First-principles data

With HSE06, we obtain for Si substituting for Ga (site 5 of 6) in Ga6AlSb7 in P1 (1 in 12) (remark: doubtful: it includes the strain energy of another functional's geometry) a ΔE_sub of 1.77 eV. With PET-OMat-S (machine-learned potential), we obtain for Co1 Cu2 Ge1 O5 in C2/m a GH of 35.61 GPa, a modulus of elasticity (Hill average) of 95.56 GPa, a maximum phonon frequency at Γ (simulation cell) of 745.3 cm⁻¹, a ν_VRH of 0.342, a longitudinal wave speed cL in a polycrystal of 5.394 km s⁻¹ and a polycrystalline transverse sound velocity of 2.646 km s⁻¹. Calculations on a Pd3 Sc2 Sn2(11-20) slab in R3m (slab thickness = 6.8 Å) with HSE06 (remark: doubtful: it includes the strain energy of another functional's geometry) yield a surface formation energy of 1.28 J/m². With r²SCAN, we obtain for neutral interstitial Ge in Ag2 Fe1 Ge1 Se4 in Pmn21 (32 atoms/cell) a calculated electronic gap between occupied and empty levels of 0.000 eV.